* NaCl-type scandium bismuthide, (001) face, film thickness 14.9 Å: GGA-PBE (remark: doubtful: it includes the strain energy of another functional's geometry) surface energy 0.43 J/m²
* Hf2CN (C2/m), (010) face, film thickness 8.1 Å: PET-OMat-S (machine-learned potential) surface energy 2.93 J/m²
* RhCo (P-6m2), (11-20) face, film thickness 5.3 Å: PET-OMat-S (machine-learned potential) surface energy 2.40 J/m²
* MoAl12 (Im-3), (001) face, film thickness 7.5 Å: SevenNet-l3i5 (machine-learned potential) surface energy 0.98 J/m²
* Li2Sr2CTe (Pmn21), (100) face, film thickness 8.2 Å: TPSS (remark: doubtful: it includes the strain energy of another functional's geometry) surface energy 0.39 J/m²
* HfZr2N3 (C2/m), (100) face, film thickness 20.6 Å: PET-MAD-S 1.6 (machine-learned potential) surface energy 1.39 J/m²
* rutile iridium oxide, (100) face, film thickness 4.5 Å: vdW-DF-cx (remark: doubtful: it includes the strain energy of another functional's geometry) surface energy 2.25 J/m²
* Ru2Cu3Al5 (C2/m), (100) surface, 6.1 Å film: GGA-PBEsol surface energy 2.27 J/m²
* CdZnSeTe (R3m), (11-20) face, film thickness 8.8 Å: SevenNet-0+D3(BJ) (machine-learned potential) surface energy 0.42 J/m²
* InAlPAs (R3m), (11-20) face, film thickness 6.1 Å: WC (remark: doubtful: it includes the strain energy of another functional's geometry) surface energy 0.81 J/m²
* Ag2CuAl2 (Immm), (001) surface, 6.8 Å film: AM05 surface energy 1.47 J/m²
* ordered Zr0.5Ti0.5N (P4/mmm), (110) face, film thickness 11.1 Å: GGA-PBE surface energy 1.19 J/m²
* Ta (Im-3m), (001) surface, 14.8 Å film: rVV10 (remark: doubtful: it includes the strain energy of another functional's geometry) surface energy 2.75 J/m² [observed: Ta (Im-3m): mean surface energy = 2.5 J/m² (solid at melting point)]
* orthorhombic magnesium metasilicate perovskite, (100) face, film thickness 9.9 Å: rigid-ion Morse (force field) surface energy 1.80 J/m²
* VTaC2 (P4/mmm), (110) face, film thickness 8.7 Å: PET-OMat-S (machine-learned potential) surface energy 1.07 J/m²
* PdZn (R-3m), (11-20) face, film thickness 5.7 Å: GGA-PBE (remark: doubtful: it includes the strain energy of another functional's geometry) surface energy 1.18 J/m²